DFT results

Formula  System  Theory  Remark  Length of the new aluminum–oxygen bond in the reaction product [Å]
α-cristobalite SiO₂(101) at a hydroxyl coverage of 4.9 nm⁻² (one OH per silanol Si)  reaction La-O-H* + AlMe3 → La-O-AlMe2* + CH4 (next cycle's ligand exchange; following O-H* + LaCp3 → O-La(C5H5)2* + CpH and then O-La(C5H5)2* + H2O → O-La(C5H5)(OH)* + CpH and then O-La(C5H5)(OH)* + H2O → O-La(OH)2* + CpH; the grafted La is bonded to two O and two OH of the surface), lateral cell size 1.63 nm²  r2SCAN+rVV10  the starting surface has a lower form  1.69